{"formula": "Ti2PdNiSi4", "sg": "No. 6", "case": "+4.5% shear strain between [010] and [001]", "xc": "PET-OMat-S (machine-learned potential)", "energy relative to the unstrained cell [meV/atom]": 9.910, "shear stress [GPa]": 4.789}